AgVAsO6 (C2/c), T/K = 300 | r²SCAN | lattice thermal conductivity κ_L in the a direction 8.1 W/mK | κ_L,b 6.8 W/mK | c-axis phonon thermal conductivity k_ph 3.8 W/mK
Pd2ZrIn (Fm-3m) | r²SCAN | vibrational contribution to the free energy at 50 K 20 meV per atom | vibrational contribution to the free energy at 100 K 13 meV per atom | vibrational contribution to the free energy at 200 K -15 meV per atom | vibrational contribution to the free energy at 298 K -54 meV per atom | vibrational contribution to the free energy at 600 K -218 meV per atom | vibrational contribution to the free energy at 1000 K -497 meV per atom
CaAgO2 (Cmmm) | r²SCAN (remark: has imaginary modes; without LO-TO splitting) | maximum zone-center phonon frequency (no LO-TO splitting) 453 1/cm
SrBiGaO5 (C2/c) | r²SCAN + SOC | thermoelectric power of the undoped crystal at 900 K -797 μV/K
BaLa2PtO5 (P4/mbm), holes | r²SCAN + SOC | S (600 K, doping 1e+18 cm⁻³) 762 μV/K | S (600 K, doping 1e+19 cm⁻³) 564 μV/K | S (600 K, doping 1e+20 cm⁻³) 366 μV/K | S (600 K, doping 1e+21 cm⁻³) 177 μV/K
Ba3MgRu2O9 (P-3m1) | r²SCAN | square root of the per-axis mean-square displacement (MSD) of Ba at 298 K 0.071 Å | square root of the per-axis mean-square displacement (MSD) of Mg at 298 K 0.073 Å | square root of the per-axis mean-square displacement (MSD) of Ru at 298 K 0.052 Å | square root of the per-axis mean-square displacement (MSD) of O at 298 K 0.079 Å
Zn2SnSiN4 (Pmn21) | r²SCAN + SOC | thermoelectric power of the undoped crystal at 900 K -617 μV/K
Ti2Si (I4/mcm) | r²SCAN | Drude plasma frequency in the a direction 2.6 eV | c-axis plasma frequency 4.0 eV
SrNbF7 (P21/m), at 300 K | r²SCAN | intragrain lattice thermal conductivity along a for a grain size of 100 nm 1.1 W/mK | grain-interior phonon thermal conductivity parallel to b at 100 nm grain size 1.1 W/mK | c-axis lattice thermal conductivity of a single 100 nm grain 1.1 W/mK
BeGeAsP (I212121) | r²SCAN (remark: without LO-TO splitting) | maximum zone-center phonon frequency (no LO-TO splitting) 569 1/cm
Na3Y2ScSe6 (C2/m) | r²SCAN+rVV10 | square root of the per-axis mean-square displacement (MSD) of Na at 0 K 0.072 Å | square root of the per-axis mean-square displacement (MSD) of Y at 0 K 0.041 Å | square root of the per-axis mean-square displacement (MSD) of Sc at 0 K 0.048 Å | square root of the per-axis mean-square displacement (MSD) of Se at 0 K 0.043 Å
BaCaMgSbP (Cmc21) | r²SCAN and r²SCAN+rVV10 (remark: signs depend on the cell's orientation) | ionic contribution to the clamped EO tensor element r33 2.60 pm/V | ionic contribution to the clamped EO tensor element r13 -1.08 pm/V | ionic contribution to the clamped EO tensor element r42 -0.84 pm/V | ionic contribution to the clamped EO tensor element r23 0.95 pm/V | ionic contribution to the clamped EO tensor element r51 -0.33 pm/V